At the optPBE-vdW level, Hf4MnFe3 (P4/mmm) (at 4 GPa) shows a density of states N(E) averaged over approximately EF ± 0.2 eV of 0.582 states/eV per atom and a maximum spin magnetic moment on a single atom of 0.004 μ_B.

At the PBEsol level, PtNi2Zr5 (P-4m2, #115) shows a density of states N(E) averaged over approximately EF ± 0.2 eV of 0.851 states/eV per atom.